Calculated properties

With DFT-r2SCAN, we obtain for phosphorus diffusion along the Σ5 (310)[001] symmetric tilt grain boundary in fcc rhodium (remark: this method missed its lab check) a diffusion activation energy along [001], including any defect formation of 1.36 eV, a diffusion activation energy along [1-30], including any defect formation of 1.61 eV, a minimum activation energy over directions, referenced to bulk diffusion of -0.71 eV and an activation enthalpy of s·δ·Dgb relative to volume diffusion, lowest-energy direction of -2.50 eV.
With DFT-PBEsol, we obtain for C diffusion along the Σ7 (0001) twist grain boundary in hcp Ru (remark: the same calculation in r2SCAN missed its lab check) a diffusion activation energy along [3-1-20], including any defect formation of 2.04 eV, a diffusion activation energy along [-15-40], including any defect formation of 2.04 eV, a minimum activation energy over directions, referenced to bulk diffusion of 0.46 eV and an activation enthalpy of s·δ·Dgb relative to volume diffusion, lowest-energy direction of -0.89 eV.
Calculations on bulk diffusion of Ga in fcc Cu with DFT-PBEsol (remark: the same calculation in r2SCAN missed its lab check) yield a Q (formation + migration) of 1.97 eV.
Calculations on nitrogen diffusion along the Σ5 (310)[001] symmetric tilt grain boundary in fcc iridium with DFT-PBEsol (remark: the same calculation in r2SCAN missed its lab check) yield a diffusion activation energy along [001], including any defect formation of 0.88 eV, a diffusion activation energy along [1-30], including any defect formation of 0.99 eV, a minimum activation energy over directions, referenced to bulk diffusion of -1.23 eV and an activation enthalpy of s·δ·Dgb relative to volume diffusion, lowest-energy direction of -2.91 eV.
With DFT-PBEsol, we obtain for Al GB diffusion in bcc Mo (along the Σ3(112)[1-10] STGB) (remark: the same calculation in r2SCAN missed its lab check) a diffusion activation energy along [1-10], including any defect formation of 3.99 eV, a diffusion activation energy along [11-1], including any defect formation of 3.75 eV, a minimum activation energy over directions, referenced to bulk diffusion of -0.52 eV and an activation enthalpy of s·δ·Dgb relative to volume diffusion, lowest-energy direction of -0.51 eV.